clean tungsten (110) surface, reaction Hf(MeCp)2Me(OMe) → Hf(MeCp)2(OMe)* + Me* (Hf(MeCp)2Me(OMe) = methoxo(methyl)bis(methylcyclopentadienyl)hafnium) at a full inhibitor layer of butanethiol (bound by BuSH → C4H9S* + ½ H2; 6.1 per nm²), less one molecule per cell,, 1.48 nm² cell, gas at 10 Pa by transition-state theory on r2SCAN+rVV10 (remark: not checked against measurements; from a constrained structure, not a true saddle; the final products' energy is unknown; the reference layer relaxed to a lower form; with estimated vibrations) => log10 of the net rate per site in s⁻¹, ignoring competing reactions (150 °C) -66.5, log10 of the net rate per site in s⁻¹, ignoring competing reactions (250 °C) -54.8, log10 of the net rate per site in s⁻¹, ignoring competing reactions (350 °C) -46.8
(0001)-oriented wurtzite ZnO with a hydroxyl-terminated surface carrying 5.6 bridged OH groups/nm², reaction HfCl4 → HfCl3* + Cl* at a full inhibitor layer of butanethiol (bound by BuSH + OH* → C4H9S* + H2O; 5.5 per nm²), less one molecule per cell,, 1.44 nm² cell, gas at 10 Pa by transition-state theory on r2SCAN+rVV10 (remark: not checked against measurements; from a constrained structure, not a true saddle; in the adsorbed product the ligand only bridges to the surface; other bonds change too; the polar slab has an unscreened field; the top may be a constrained point on the way into the layer; the top of the way in, as none of the reaction's own was located; with estimated vibrations) => log10 of the net rate per site in s⁻¹, ignoring competing reactions (150 °C) -4.7, log10 of the net rate per site in s⁻¹, ignoring competing reactions (250 °C) -4.0, log10 of the net rate per site in s⁻¹, ignoring competing reactions (350 °C) -3.5
methyl-terminated amorphous SiO₂ with residual OH (2.8 Si-CH₃ and 1.4 OH per nm²), a model of SiOCH, reaction O-H* + AlHMe2 → O-AlMe2* + H2 (AlHMe2 = hydridodimethylaluminium) at a full inhibitor layer of (dimethylamino)trimethylsilane (bound by SiMe3(NMe2) + H* → SiC3H9* + C2H7N; 0.7 per nm²), 1.45 nm² cell, gas at 10 Pa by transition-state theory on rev-vdW-DF2//r2SCAN+rVV10 (remark: not checked against measurements; one patch of a glass that a learned potential made; the slab may have a lower form; with estimated vibrations) => log10 of the net rate per site in s⁻¹, ignoring competing reactions (150 °C) -6.8, log10 of the net rate per site in s⁻¹, ignoring competing reactions (250 °C) -5.8, log10 of the net rate per site in s⁻¹, ignoring competing reactions (350 °C) -5.1
native oxide of Co metal (wurtzite CoO(0001) model, 5.7 bridging OH groups per nm²), reaction O-[C6H11]* + MoCl5 → O-MoCl4* + [C6H11]Cl* at a full inhibitor layer of 3-hexyne (bound by hexyne + H* → C6H11*; 2.8 per nm²), less one molecule per cell,, 1.40 nm² cell, gas at 10 Pa by transition-state theory on HSE06-D3(BJ)//r2SCAN+rVV10 (remark: not checked against measurements; an unconfirmed saddle; its electronic state is in doubt; other bonds change too; with estimated vibrations) => log10 of the net rate per site in s⁻¹, ignoring competing reactions (250 °C) -17.1, log10 of the net rate per site in s⁻¹, ignoring competing reactions (400 °C) -10.3, log10 of the net rate per site in s⁻¹, ignoring competing reactions (550 °C) -6.1
amorphous HfO2 with 6.7 OH per nm², reaction HfCl4 → HfCl3* + Cl* at a full inhibitor layer of 1,3-dimethylimidazol-2-ylidene (bound by IMe + H* → C5H9N2*; 0.8 per nm²), 1.19 nm² cell, gas at 10 Pa by transition-state theory on HSE06-D3(BJ)//r2SCAN+rVV10 (remark: not checked against measurements; from a constrained structure, not a true saddle; in the adsorbed product the ligand only bridges to the surface; no saddle was found; one patch of a glass that a learned potential made; the product can fall back, so it assumes a further step that takes 1 s; with estimated vibrations) => log10 of the net rate per site in s⁻¹, ignoring competing reactions (150 °C) -3.6, log10 of the net rate per site in s⁻¹, ignoring competing reactions (250 °C) -2.7, log10 of the net rate per site in s⁻¹, ignoring competing reactions (350 °C) -2.1
OH-terminated amorphous Al₂O₃ (7.2 OH nm⁻²), reaction O-[C3H9Si]* + InMe3 → O-InMe2* + [C3H9Si]Me (InMe3 = trimethylindium) at a full inhibitor layer of (dimethylamino)trimethylsilane (bound by SiMe3(NMe2) + H* → SiC3H9* + C2H7N; 2.7 per nm²), 1.11 nm² cell, gas at 10 Pa by transition-state theory on HSE06-D3(BJ)//r2SCAN+rVV10 (remark: not checked against measurements; one patch of a glass that a learned potential made; the slab has a lower form; with estimated vibrations) => log10 of the net rate per site in s⁻¹, ignoring competing reactions (150 °C) -15.6, log10 of the net rate per site in s⁻¹, ignoring competing reactions (250 °C) -12.8, log10 of the net rate per site in s⁻¹, ignoring competing reactions (350 °C) -10.9
bare Co(0001), reaction C4H7O* + H2 → butanal + H* at a full inhibitor layer of butanal (bound by butanal → C4H7O* + ½ H2; 6.1 per nm²), 1.47 nm² cell, gas at 10 Pa by transition-state theory on optB88-vdW//r2SCAN+rVV10 (remark: r2SCAN+rVV10 missed its lab check on layers' densities and losses; a higher saddle may lie on the way; an upper limit; the reference surface relaxed to a lower form; the surface rearranged as it relaxed) => log10 of the net rate per site in s⁻¹, ignoring competing reactions (150 °C) -0.2, log10 of the net rate per site in s⁻¹, ignoring competing reactions (250 °C) 0.3, log10 of the net rate per site in s⁻¹, ignoring competing reactions (350 °C) 0.6, log10 of the net rate per site in s⁻¹, ignoring competing reactions (450 °C) 0.8
clean copper (110) surface, reaction Hf(NMe2)4 → Hf(NMe2)3* + NMe2* (Hf(NMe2)4 = tetrakis(dimethylamido)hafnium) at a full inhibitor layer of aniline (bound by aniline → C6H6N* + ½ H2; 3.7 per nm²), 1.08 nm² cell, gas at 10 Pa by transition-state theory on optB88-vdW//r2SCAN+rVV10 (remark: not checked against measurements; an unconfirmed saddle; the product can fall back, so it assumes a further step that takes 1 s; with estimated vibrations) => log10 of the net rate per site in s⁻¹, ignoring competing reactions (150 °C) -25.2, log10 of the net rate per site in s⁻¹, ignoring competing reactions (250 °C) -23.5, log10 of the net rate per site in s⁻¹, ignoring competing reactions (350 °C) -22.7
OH-terminated amorphous InGaZnO₄ (6.9 OH nm⁻²), reaction O-H* + MoF6 → O-MoF5* + HF (with that O pulled off the surface in the product's settled form), 1.16 nm² cell, gas at 10 Pa by transition-state theory on r2SCAN+rVV10 (remark: this method missed its lab check on sticking probabilities; a lower, reacted state exists; includes a rearrangement of the surface; one patch of a glass that a learned potential made; other bonds change too; the slab has a lower form; with estimated vibrations) => log10 of the net rate per site in s⁻¹, ignoring competing reactions (150 °C) -2.8, log10 of the net rate per site in s⁻¹, ignoring competing reactions (250 °C) 0.9, log10 of the net rate per site in s⁻¹, ignoring competing reactions (350 °C) 3.1, log10 of the net rate per site in s⁻¹, ignoring competing reactions (450 °C) 4.0
clean molybdenum (110) surface, reaction [C4H7O]* + MoF6 → F* + [C4H7O]MoF5* at a full inhibitor layer of butanal (bound by butanal → C4H7O* + ½ H2; 5.9 per nm²), less one molecule per cell,, 1.54 nm² cell, gas at 10 Pa by transition-state theory on rev-vdW-DF2//r2SCAN+rVV10 (remark: not checked against measurements; from a constrained structure, not a true saddle; the adsorbed precursor is ionized, so this holds only at about one per cell; the product can fall back, so it assumes a further step that takes 1 s; with estimated vibrations) => log10 of the net rate per site in s⁻¹, ignoring competing reactions (250 °C) -4.6, log10 of the net rate per site in s⁻¹, ignoring competing reactions (400 °C) -5.5, log10 of the net rate per site in s⁻¹, ignoring competing reactions (550 °C) -6.7
clean ruthenium (0001) surface, reaction Hf(NMe2)4 → C8H23HfN4* + H* (by C-H scission; Hf(NMe2)4 = tetrakis(dimethylamido)hafnium) at a full inhibitor layer of pentanenitrile (bound by BuCN → C5H8N* + ½ H2; 2.5 per nm²), 1.57 nm² cell, gas at 10 Pa by transition-state theory on r2SCAN+rVV10 (remark: not checked against measurements; assumes that the H is carried off; with estimated vibrations) => log10 of the net rate per site in s⁻¹, ignoring competing reactions (150 °C) -1.8, log10 of the net rate per site in s⁻¹, ignoring competing reactions (250 °C) -2.7, log10 of the net rate per site in s⁻¹, ignoring competing reactions (350 °C) -3.3
disordered RuO2 layer on Ru(0001), with 3.8 OH per nm² (a model of ruthenium's native oxide), reaction Ru(EtCp)2 → C14H17Ru* + H* (by C-H scission; Ru(EtCp)2 = bis(ethylcyclopentadienyl)ruthenium) at a full inhibitor layer of butanethiol (bound by BuSH + OH* → C4H9S* + H2O; 3.8 per nm²), less one molecule per cell,, 1.57 nm² cell, gas at 10 Pa by transition-state theory on optB88-vdW//r2SCAN+rVV10 (remark: not checked against measurements; an unconfirmed saddle; its electronic state is in doubt; one patch of a glass that a learned potential made; the product can fall back, so it assumes a further step that takes 1 s; the reference layer relaxed to a lower form; with estimated vibrations) => log10 of the net rate per site in s⁻¹, ignoring competing reactions (150 °C) -26.2, log10 of the net rate per site in s⁻¹, ignoring competing reactions (250 °C) -24.0, log10 of the net rate per site in s⁻¹, ignoring competing reactions (350 °C) -22.5
clean TiN(100) surface, reaction PC4H10O3* → C4H8 + PH2O3* at a full inhibitor layer of butylphosphonic acid (bound by BuPO3H2 → PC4H10O3* + ½ H2; 5.6 per nm²), 1.78 nm² cell by transition-state theory on optB88-vdW//r2SCAN+rVV10 (remark: r2SCAN+rVV10 missed its lab check on layers' densities and losses; faster ways of decomposing weren't searched; other bonds change too; the products may lie far above their lowest places; the saddle may be that of another motion; with estimated vibrations) => log10 of the net rate per site in s⁻¹, ignoring competing reactions (150 °C) -36.3, log10 of the net rate per site in s⁻¹, ignoring competing reactions (250 °C) -26.8, log10 of the net rate per site in s⁻¹, ignoring competing reactions (350 °C) -20.4, log10 of the net rate per site in s⁻¹, ignoring competing reactions (450 °C) -15.7
Si0.5Ge0.5(100)-(2×1), with one Cl on each dimer atom, reaction Cl* + SiH3Cl → H* + SiH2Cl2, 1.22 nm² cell, gas at 10 Pa by transition-state theory on ωB97M-V//r2SCAN+rVV10 (remark: r2SCAN+rVV10 missed its lab check on sticking probabilities; one random arrangement of the alloy) => log10 of the net rate per site in s⁻¹, ignoring competing reactions (150 °C) -15.9, log10 of the net rate per site in s⁻¹, ignoring competing reactions (250 °C) -12.8, log10 of the net rate per site in s⁻¹, ignoring competing reactions (350 °C) -10.7, log10 of the net rate per site in s⁻¹, ignoring competing reactions (450 °C) -9.1
clean rhodium (111) surface, reaction Hf(NMe2)4 → Hf(NMe2)3* + NMe2* (Hf(NMe2)4 = tetrakis(dimethylamido)hafnium) at a full inhibitor layer of (dimethylamino)trimethylsilane (bound by SiMe3(NMe2) → SiC5H14N* + ½ H2; 2.0 per nm²), 0.99 nm² cell, gas at 10 Pa by transition-state theory on r2SCAN+rVV10 (remark: not checked against measurements; a surface atom is drawn up, over an unknown barrier; from a constrained structure, not a true saddle; r2SCAN+rVV10's magnetism here may be an artefact; the final products' energy is unknown; with estimated vibrations) => log10 of the net rate per site in s⁻¹, ignoring competing reactions (150 °C) -40.4, log10 of the net rate per site in s⁻¹, ignoring competing reactions (250 °C) -34.0, log10 of the net rate per site in s⁻¹, ignoring competing reactions (350 °C) -29.6
amorphous Si₃N₄ film surface with NH₂ and NH site densities of 4.3 and 4.3 nm⁻², respectively, reaction N-H* + Hf(NMe2)4 → N-Hf(NMe2)3* + HNMe2 (Hf(NMe2)4 = tetrakis(dimethylamido)hafnium) at a full inhibitor layer of 1,2-ethanedithiol (bound by ethanedithiol + NH2* → C2H5S2* + NH3; 3.4 per nm²), less one molecule per cell,, 1.16 nm² cell, gas at 10 Pa by transition-state theory on HSE06-D3(BJ)//r2SCAN+rVV10 (remark: not checked against measurements; its edge-sharing tetrahedra may be unusually reactive; one patch of a glass that a learned potential made; the reference layer relaxed to a lower form; the slab has a lower form; with estimated vibrations) => log10 of the net rate per site in s⁻¹, ignoring competing reactions (150 °C) -20.0, log10 of the net rate per site in s⁻¹, ignoring competing reactions (250 °C) -17.4, log10 of the net rate per site in s⁻¹, ignoring competing reactions (350 °C) -15.7